## rhombohedral Cd3HgS2Te2 (R3m)
PBEsol results
wavenumber of the lowest-lying optical phonon at the Brillouin zone centre (negative if imaginary): 19.34 cm^-1
in-plane (⊥ c) lattice thermal conductivity at 300 K: 1.547 W/(m K)